First-principles data

At the optB88-vdW level, In2Ni3Se2 (R-3m, no. 166) ((11-20) biaxial strain, ε = -1.5%) shows a density of states N(E) averaged over approximately E_F ± 0.2 eV of 0.538 states/eV per atom. According to LDA, AuIr2 (I4/mmm, no. 139) has a density of states N(E) averaged over approximately E_F ± 0.2 eV of 1.046 states/eV per atom and a mean Fermi velocity ⟨v_F⟩ of 3.987 10⁵ m/s. At the HSE06 level, CuPtY2 (Amm2, no. 38) shows a density of states N(E) averaged over approximately E_F ± 0.2 eV of 0.517 states/eV per atom and a mean Fermi velocity ⟨v_F⟩ of 5.145 10⁵ m/s. At the rMS-RPBEl level, hcp ruthenium shows a density of states N(E) averaged over approximately E_F ± 0.2 eV of 0.756 states/eV per atom and a mean Fermi velocity ⟨v_F⟩ of 6.943 10⁵ m/s. At the PBEsol level, La5SbP4 (Immm) shows a density of states N(E) averaged over approximately E_F ± 0.2 eV of 0.159 states/eV per atom, a G_H of 41.60 GPa, a Young's modulus E in the Hill approximation of 104.7 GPa, a Poisson's ratio (Voigt–Reuss–Hill average) of 0.258, a longitudinal sound speed in the polycrystalline material of 4.785 km/s and a polycrystalline shear wave velocity of 2.733 km/s. According to LAK, PdCoTi4 (Cmmm, no. 65) has a density of states N(E) averaged over approximately E_F ± 0.2 eV of 0.664 states/eV per atom. According to BLYP, ordered Zn0.8Hg0.2O (I4/m, no. 87) has a density of states N(E) averaged over approximately E_F ± 0.2 eV of 0.092 states/eV per atom. According to LDA, CuLiLa2Si2 (P-6m2, no. 187) has a density of states N(E) averaged over approximately E_F ± 0.2 eV of 0.228 states/eV per atom. According to r2SCAN+rVV10, Ni2LaZnAs2 (P-3m1, no. 164) has a density of states N(E) averaged over approximately E_F ± 0.2 eV of 0.593 states/eV per atom. According to mBEEF, PtReHfSe6 (P3m1, no. 156) (with the lattice vectors of HfZrPtSe6) has a density of states N(E) averaged over approximately E_F ± 0.2 eV of 0.233 states/eV per atom, an electron spin polarization in an energy window around E_F of -5.73 % and a largest on-site spin moment of 2.360 μ_B. At the AM05 level, RbAg5 (P6/mmm) (remark: doubtful) shows a density of states N(E) averaged over approximately E_F ± 0.2 eV of 0.243 states/eV per atom. At the PBEsol level, thallium cobalt trichloride (TlCoCl3) (P63/mmc, no. 194) ((10-10) biaxial strain, ε = -0.8%) shows a density of states N(E) averaged over approximately E_F ± 0.2 eV of 0.891 states/eV per atom, an electron spin polarization in an energy window around E_F of -84.99 %, a largest on-site spin moment of 2.424 μ_B, an E_strain of 0.534 meV atom⁻¹ and a mean in-plane stress (negative in compression) of -0.439 GPa. According to r2SCAN, CdCu4Ca (F-43m, no. 216) (with the lattice vectors of CaCu4In) has a density of states N(E) averaged over approximately E_F ± 0.2 eV of 0.554 states/eV per atom. According to rev-vdW-DF2, AlRuNb (P-6m2, no. 187) has a density of states N(E) averaged over approximately E_F ± 0.2 eV of 0.930 states/eV per atom and a mean Fermi velocity ⟨v_F⟩ of 3.744 10⁵ m/s. At the HISS+SOC level, Ru2Mo (Cmcm, no. 63) shows a density of states N(E) averaged over approximately E_F ± 0.2 eV of 0.681 states/eV per atom. According to PBEsol+D3(BJ), copper germanium telluride (Cu2GeTe3) (Imm2, no. 44) has a density of states N(E) averaged over approximately E_F ± 0.2 eV of 0.189 states/eV per atom. According to PBEsol, RuW2 (Cmmm, no. 65) has a density of states N(E) averaged over approximately E_F ± 0.2 eV of 0.771 states/eV per atom, a free-carrier plasma energy averaged over all directions of 4.441 eV and a ρ_0λ averaged over transport directions of 10.63 10⁻¹⁶ Ω m². According to r2SCAN+SOC, CuRu4Ta3 (Pmmm, no. 47) (+4.5% [001] uniaxial strain) has a density of states N(E) averaged over approximately E_F ± 0.2 eV of 0.313 states/eV per atom, an E_strain of 23.36 meV atom⁻¹ and a uniaxial stress (tension positive) of 11.07 GPa. According to mBEEF, TlAu2Y (Fm-3m, no. 225) has a density of states N(E) averaged over approximately E_F ± 0.2 eV of 0.406 states/eV per atom and a mean Fermi velocity ⟨v_F⟩ of 9.125 10⁵ m/s. According to PBEsol+SOC, AgPtMg2 (P4/mmm, no. 123) has a density of states N(E) averaged over approximately E_F ± 0.2 eV of 0.352 states/eV per atom. Experiment gives unstrained V2O3 (R-3c) an ordered moment of 1.2 μB (for V). At the PBEsol level, rhombohedral vanadium sesquioxide (+1.6% [0001] uniaxial strain) shows a density of states N(E) averaged over approximately E_F ± 0.2 eV of 0.310 states/eV per atom and a largest on-site spin moment of 0.869 μ_B. At the TPSS level, Sn4PdCo (P4/mmm, no. 123) shows a density of states N(E) averaged over approximately E_F ± 0.2 eV of 0.447 states/eV per atom. According to mBEEF, orthorhombic platinum silicide (Pnma, no. 62) has a density of states N(E) averaged over approximately E_F ± 0.2 eV of 0.218 states/eV per atom. At the rVV10 level, vanadium aluminum carbide (V2AlC) (R3m, no. 160) shows a density of states N(E) averaged over approximately E_F ± 0.2 eV of 0.563 states/eV per atom, a mean Fermi velocity ⟨v_F⟩ of 3.083 10⁵ m/s and an energy relative to the P63/mmc phase of 14.09 meV atom⁻¹. At the LDA level, rock-salt zirconium carbide (+1% [111] uniaxial strain) shows a density of states N(E) averaged over approximately E_F ± 0.2 eV of 0.156 states/eV per atom and a mean Fermi velocity ⟨v_F⟩ of 5.387 10⁵ m/s. At the HSE06 level, Al3Ir2Rh (P4/mmm, no. 123) (with the lattice vectors of RhNi2Al3) shows a density of states N(E) averaged over approximately E_F ± 0.2 eV of 0.140 states/eV per atom. According to HSE06, Ru3TiC2N2 (I4/mmm, no. 139) has a density of states N(E) averaged over approximately E_F ± 0.2 eV of 0.594 states/eV per atom. At the vdW-DF3-opt2 level, Pd3W (P63/mmc, no. 194) shows a density of states N(E) averaged over approximately E_F ± 0.2 eV of 0.801 states/eV per atom. At the vdW-DF3-opt1 level, L12 titanium trialuminide (Pm-3m, no. 221) (ε = +1% along [110], all other strain components zero) shows a density of states N(E) averaged over approximately E_F ± 0.2 eV of 0.593 states/eV per atom, a mean Fermi velocity ⟨v_F⟩ of 5.151 10⁵ m/s, an E_strain of 1.001 meV atom⁻¹ and a uniaxial stress (tension positive) of 2.016 GPa. At the r2SCAN level, IrNiRu2Sr2As4 (C222, no. 21) ((010) biaxial strain, ε = -2.4%) shows a density of states N(E) averaged over approximately E_F ± 0.2 eV of 0.473 states/eV per atom, an E_strain of 11.51 meV atom⁻¹ and a mean in-plane stress (negative in compression) of -4.058 GPa. According to PBEsol, Si7C (Amm2) has a density of states N(E) averaged over approximately E_F ± 0.2 eV of 0.110 states/eV per atom. At the PBEsol level, ordered NdP0.5Sb0.5 (P4/mmm, no. 123) (remark: not the ground state; doubtful) shows a density of states N(E) averaged over approximately E_F ± 0.2 eV of 1.929 states/eV per atom.